Simulation summary

[PET-OMat-S (machine-learned potential)] ordered WAl0.5Ga0.5S4 [No. 8], +6.75% shear strain between [010] and [100]: lowest optical-branch frequency at the BZ center (negative for an imaginary mode) = 78.66 cm⁻¹
[PET-OMat-S+D3(BJ) (machine-learned potential)] MgZnAsI [No. 166]: lowest optical-branch frequency at the BZ center (negative for an imaginary mode) = 29.05 cm⁻¹
[r²SCAN+D3(BJ)] ordered Zr0.5Ti0.5PtSi [No. 115]: lowest optical-branch frequency at the BZ center (negative for an imaginary mode) = 107.1 cm⁻¹, mean electronic dielectric constant ε∞ = 15.64, long-wavelength index of refraction (isotropic average) = 3.955
[HSE06+D3(BJ)] La3N2 [No. 166], on the lattice of Y3N2: lowest optical-branch frequency at the BZ center (negative for an imaginary mode) = 95.08 cm⁻¹
[MACE-MPA-0 (machine-learned potential)] Sr2OTe [No. 129]: lowest optical-branch frequency at the BZ center (negative for an imaginary mode) = 47.75 cm⁻¹
[GFN1-xTB (tight binding)] r-BN, -1% biaxial strain in the (0001) plane: lowest optical-branch frequency at the BZ center (negative for an imaginary mode) = 622.7 cm⁻¹
[r²SCAN] ScTi3Ag4 [No. 107]: lowest optical-branch frequency at the BZ center (negative for an imaginary mode) = 71.26 cm⁻¹
[PET-OMat-S (machine-learned potential)] ZrTi3Sb2P2 [P3m1]: lowest optical-branch frequency at the BZ center (negative for an imaginary mode) = 91.35 cm⁻¹
[PET-MAD-S 1.6 (machine-learned potential)] ordered Hg0.75Zn0.25S0.5Te0.5 [No. 25], on the lattice of Cd3ZnS2Te2: lowest optical-branch frequency at the BZ center (negative for an imaginary mode) = 15.44 cm⁻¹
[HSE] Na2Cu2ZrO4 [No. 12]: lowest optical-branch frequency at the BZ center (negative for an imaginary mode) = 72.71 cm⁻¹
[r²SCAN+D3(BJ)-ATM] Li2LaGaO4 [No. 121], on the lattice of Li2LaAlO4: lowest optical-branch frequency at the BZ center (negative for an imaginary mode) = 179.0 cm⁻¹, mean electronic dielectric constant ε∞ = 3.771, long-wavelength index of refraction (isotropic average) = 1.942, ne − no = 0.021
[N12] MoAs [No. 187], on the lattice of MoP: lowest optical-branch frequency at the BZ center (negative for an imaginary mode) = 348.4 cm⁻¹
[GGA-PBEsol] ScRhZn4 [F-43m], -1.2% uniaxial strain along [001]: lowest optical-branch frequency at the BZ center (negative for an imaginary mode) = 91.88 cm⁻¹
[HSE12] Ta3ZrW2 [No. 123]: lowest optical-branch frequency at the BZ center (negative for an imaginary mode) = 45.44 cm⁻¹
[GGA-PBEsol] C40 CrSi2, -2% biaxial strain in the (0001) plane: lowest optical-branch frequency at the BZ center (negative for an imaginary mode) = 208.9 cm⁻¹
[r²SCAN] InGaB2N4 [R3m]: lowest optical-branch frequency at the BZ center (negative for an imaginary mode) = 70.54 cm⁻¹